First-principles data

CrSeBr (C2/m) by rVV10 -> magnetic moment 1.00 μB per atom
Co₅CuAl₄ (P4/mmm) by GGA-PBEsol -> magnetic moment 0.07 μB per atom
CrCu₂ (I4/mmm) by WC -> magnetic moment 0.00 μB per atom
MnAgCu2 (R-3m), at 5 GPa by GGA-PBEsol -> magnetic moment 0.00 μB per atom
NdAuAl (P6̄2m), with the lattice vectors of NdCuAl by GGA-PBEsol -> magnetic moment 1.12 μB per atom
KRbU₂O₆ (Fm3̄m), +2% [111] uniaxial strain by LDA+U -> magnetic moment 0.20 μB per atom
Fe₂CuAlC (P4/mmm) by GGA-PBEsol -> magnetic moment 0.21 μB per atom
C₈H₂₈F₁₀N₄O₂Ti₂ (P2₁/c) by MS0 (remark: not the ground state) -> magnetic moment 0.00 μB per atom
MoVTe₄ (P3̄m1), under biaxial strain of +2% in the (0001) plane by HSE -> magnetic moment 0.17 μB per atom
CaVB3O7 (Cmme) by PBE+U -> magnetic moment 0.00 μB per atom
Fe₈Rh₃Pd₂Ni₃ (Amm2) by GGA-PBEsol -> magnetic moment 1.57 μB per atom
Cs₂MoBr₅I (I4mm), under biaxial strain of -0.75% in the (001) plane by HSE -> magnetic moment 0.22 μB per atom
Fe₃Pt₂Ni (C2/m), 9 GPa by r²SCAN -> magnetic moment 1.72 μB per atom
Fe₅Pd₆Ge (Immm) by LDA (VWN) -> magnetic moment 1.35 μB per atom
Ag₂CoSiTe₄ (I4̄2m), under biaxial strain of +1.6% in the (001) plane by mBEEF -> magnetic moment 0.37 μB per atom
Eu₂H₃Cl (P3̄m1), under biaxial strain of +2.4% in the (0001) plane by GAM -> magnetic moment 2.33 μB per atom
AgMnTe₂ (Cm) by r²SCAN -> magnetic moment 0.00 μB per atom
Ni₅Cu (P6̄m2) by GGA-PBEsol -> magnetic moment 0.48 μB per atom
Ta₂CrTe₆ (C2/m) by rVV10 -> magnetic moment 0.31 μB per atom
Nb₂Fe₃Ni (R3̄m), collinear up-up-down state by PBEsol+SOC -> magnetic moment 0.05 μB per atom
VTe₂ (P6₃mc) by SOGGA11 -> magnetic moment 0.08 μB per atom
MnFe₂Cd (P4/mmm) by HISS -> magnetic moment 2.56 μB per atom
ScMnPt₄ (F4̄3m) by r²SCAN -> magnetic moment 0.78 μB per atom
Sc₂CoGa (P4/mmm) by GGA-PBEsol -> magnetic moment 0.14 μB per atom
CoCuAl4O8 (F-43m) by r²SCAN -> magnetic moment 0.29 μB per atom
C₁₄H₂₂CuN₄ (P1̄) by LDA -> magnetic moment 0.02 μB per atom
Gd₂Co₂B₃C (P1), 3 GPa by GGA-PBEsol -> magnetic moment 1.73 μB per atom
CsScMnI₆ (P312), under biaxial strain of +1.5% in the (0001) plane by LDA -> magnetic moment 0.56 μB per atom
Mg₂FePN₄ (Fmm2) by optB86b-vdW -> magnetic moment 0.00 μB per atom
Ti₄CoCu (P4/mmm), under biaxial strain of +1% in the (110) plane by r2SCAN+SOC -> magnetic moment 0.11 μB per atom
Cu4O3 (I41/amd), -0.75% uniaxial strain along [100] by HSE -> magnetic moment 0.29 μB per atom
Cs₂MnCl₄ (I4/mmm) by PBEsol+SOC (remark: not the ground state) -> magnetic moment 0.71 μB per atom